First-principles data

1. CuAlS2(101) (I-42d) covered by Ni(111) (Fm-3m): r²SCAN+rVV10 (remark: this method failed a lab check: work of separation) work per unit area to separate the interface into two free surfaces 1.68 J m⁻²
2. TaON(100) (P21/c) covered by LuN(100) (Fm-3m): r²SCAN+rVV10 work per unit area to separate the interface into two free surfaces 0.958 J m⁻², d_min (film–substrate) 2.29 Å, interface dipole (ID) -1.44 eV
3. Zn2SnO4(001) (Imma) [spinel (100)] covered by Pd(100) (Fm-3m): r²SCAN+rVV10 (remark: this method failed a lab check: work of separation) work per unit area to separate the interface into two free surfaces 1.78 J m⁻²
4. C2/m As2Te3(100) on P4mm BaTiO3(100): r²SCAN+rVV10 work per unit area to separate the interface into two free surfaces 0.305 J m⁻², d_min (film–substrate) 2.86 Å, interface dipole (ID) -0.523 eV
5. Sr3SiO(010) (Pnma) covered by LaZn(100) (Pm-3m), coincidence cell 3: r²SCAN+rVV10 (remark: this method failed a lab check: work of separation) work per unit area to separate the interface into two free surfaces 1.48 J m⁻²
6. Al2O3(01-12) (R-3c) covered by ScAlN2(010) (Pmc21) [wurtzite (10-10)]: r²SCAN+rVV10 work per unit area to separate the interface into two free surfaces 2.22 J m⁻², d_min (film–substrate) 2.05 Å, interface dipole (ID) -1.68 eV
7. Ga2O3(0001) (R-3c) covered by Ge4As2Te7(0001) (R-3m): r²SCAN+rVV10 work per unit area to separate the interface into two free surfaces 0.510 J m⁻², d_min (film–substrate) 2.85 Å, interface dipole (ID) -1.10 eV
8. SrO(100) (Fm-3m) covered by GaGeTe(0001) (R-3m): r²SCAN+rVV10 work per unit area to separate the interface into two free surfaces 0.313 J m⁻², d_min (film–substrate) 3.53 Å, interface dipole (ID) 0.387 eV